r2SCAN+rVV10 gives KZnSb [P6_3/mmc] a cooling rate of a hot electron by polar phonons of 0.223 eV/ps, a time between a hot electron's emissions of polar phonons of 50.8 fs, a mass of a hot electron of 0.111 mₑ, a cooling rate of a hot hole by polar phonons of 0.420 eV/ps, a time between a hot hole's emissions of polar phonons of 26.5 fs and a mass of a hot hole of 0.393 mₑ.